Formula; Symmetry; Theory; Cohesive energy from auxiliary-field quantum Monte Carlo [eV/atom]; Fraction of the cohesive energy due to electron correlation [%]; measured
Ba2OTe; P4/nmm; AFQMC on cohesion (with the RPA's size correction); 4.441; 35; -
ZnBeGe2N4; I-4; AFQMC on cohesion (with the RPA's size correction); 4.577; 46; -
KLiS; P4/nmm; AFQMC on cohesion (with the RPA's size correction); 3.28; 32; -
magnesium gallium selenide; I-4; AFQMC on cohesion (with the RPA's size correction); 3.512; 39; -
Al2SiTe; I-42d; AFQMC on cohesion (with the RPA's size correction); 3.79; 39; -
SrTe2; I4/mcm; AFQMC on cohesion (with the RPA's size correction); 3.466; 41; -
Al2CS; I-42d; AFQMC on cohesion (with the RPA's size correction); 5.18; 32; -
RbHSeO3; P-1; AFQMC on cohesion (with the RPA's size correction); 3.65; 51; -
AgGa3As2Se2; P-4m2; AFQMC on cohesion (with the RPA's size correction); 3.334; 46; -
Ba2(O2)F2; C2/m; AFQMC on cohesion (with the RPA's size correction); 4.96; 36; -
Sr2Zn3As2O2; I4/mmm; AFQMC on cohesion (with the RPA's size correction); 3.54; 43.3; -
Ba3Bi2O8; R-3m; AFQMC on cohesion (with the RPA's size correction); 4.449; 52; -
ilmenite-type zinc metastannate; -; AFQMC on cohesion (with the RPA's size correction); 4.39; 45; -
thallium hexafluoroaluminate; R-3; AFQMC on cohesion (with the RPA's size correction); 4.27; 32; -
K2NiF4-type calcium orthogermanate; I4/mmm; AFQMC on cohesion (with the RPA's size correction); 5.372; 36; -
chalcopyrite copper gallium selenide; -; AFQMC on cohesion (with the RPA's size correction); 3.58; 47; cohesive energy = 3.456 eV per atom (heat of atomization)